Computed values

Formula & Space group & Method & Shear elastic modulus [GPa] & Young's modulus E [GPa] & lab value \\
\hline
wurtzite silver bromide & - & DFT-r2SCAN & 2 & 7 & AgBr (Fm-3m): shear modulus = 8.8 GPa, Young's modulus = 24.7 GPa \\
Mg2CoPd & Fm-3m & DFT-r2SCAN & 47 & 120 & - \\
Al$_2$SiO$_5$ & C2/m, No. 12 & DFT-r2SCAN & 118 & 296 & Al2SiO5 (sillimanite, Pnma): shear modulus = 92.86 GPa (single crystal, isotropic average), Young's modulus = 235.9 GPa \\
FeV$_2$N$_3$ & P$\bar{6}$m2, No. 187 & DFT-PBEsol & 196 & 484 & - \\
MnTa7Nb8S8 & P4mm & r2SCAN+rVV10 & 72 & 176 & - \\
Zn$_2$Ti$_3$O$_8$ & P$\bar{4}$, No. 81 & DFT-r2SCAN & 17 & 46 & - \\
NiN2O2F4 & P21/c & r2SCAN+rVV10 & 20 & 51 & - \\
Sc$_4$Pt$_4$BiSb$_3$ & P$\bar{4}$3m, No. 215 & DFT-r2SCAN & 57 & 148 & - \\